Calculated properties

1. monoclinic zirconium dioxide, Ge–F complex (Ge_{Zr}–Fᵢ), defect charge -1, O site with CN = 3, host d(O–Zr) = 2.05–2.16 Å: r²SCAN Bader effective charge of an individual O atom at a distance of 3.0 Å from the defect center -1.31 e, Bader effective charge of an individual O atom at a distance of 3.1 Å from the defect center -1.33 e, Bader effective charge of an individual O atom at a distance of 3.2 Å from the defect center -1.29 e, Bader effective charge of an individual O atom at a distance of 3.3 Å from the defect center -1.28 e, Bader effective charge of an individual Zr atom at a distance of 3.5 Å from the defect center 2.70 e, Bader effective charge of an individual O atom at a distance of 3.5 Å from the defect center -1.28 e
2. SiH₃SiH₂SiH₂ adsorbed on the Cp-precovered, Ni/Si-terminated NiSi(111) surface (1.9 Cp/nm²), periodic surface cell of 1.54 square nanometres: rev-vdW-DF2 (remark: this method missed its lab check on clean surfaces; the clean surface's cell may differ in width) ΔΔE_ads vs. clean surface (positive = weaker binding) -0.07 eV
3. gas-phase reaction CuCl + N₂H₄ → Cu(NH₂NH) + HCl: collision-limit rate theory on PBE0-D3(BJ)//ωB97X-D3(BJ) (remark: the same calculation in ωB97M-V missed its lab check on rates; no saddle was found, and the real rate may be far lower; the pair may be trapped as a complex) log10 k∞ at 100 °C (upper limit, k∞ in cm³ molecule⁻¹ s⁻¹) -28.6, log10 k∞ at 200 °C (upper limit, k∞ in cm³ molecule⁻¹ s⁻¹) -24.4, log10 k∞ at 300 °C (upper limit, k∞ in cm³ molecule⁻¹ s⁻¹) -21.7, log10 k∞ at 400 °C (upper limit, k∞ in cm³ molecule⁻¹ s⁻¹) -19.7
4. silanol-terminated SiO₂(101) in the α-cristobalite structure, αOH = 4.9 OH/nm² (single silanols only), reaction O-HfI3* + H2O → O-HfI2(OH)* + HI (co-reactant's ligand exchange; following O-H* + HfI4 → O-HfI3* + HI; the grafted Hf is bonded to one O and one OH of the surface), 1.63 nm² simulation cell: ωB97M-V//r2SCAN+rVV10 (remark: r2SCAN+rVV10 missed its lab check on barriers) Ea (relative to the adsorbed state) 1.17 eV, apparent barrier referenced to separated reactants 0.06 eV, reverse reaction barrier measured from an intermediate 0.43 eV, ΔE‡_overall, largest rise from any state to a subsequent one, desorption step included 1.19 eV